Computed values

DSH gives Lu2CrO6 [I-42m] (+1.5% shear strain between [110] and [001]) a calculated electronic band gap of 4.83 eV.
DFT-PBEsol gives ZrVSn [No. 129] (at the lattice parameters of ZrTiSn) a ρ(300 K) of 67.1 μΩ-cm.
PBEsol+D3 gives Cu$_2$InBSe$_4$ [No. 82] a highest zone-center phonon frequency of the computed cell of 547.1 cm^-1.
DFT-PBEsol gives K2PI5 [I4mm] a mean atomic volume of 41.2 Å³/atom.